r²SCAN run on matlockite-type BaFCl (P4/nmm), 3 GPa finished: mean electron mass = 0.53 electron masses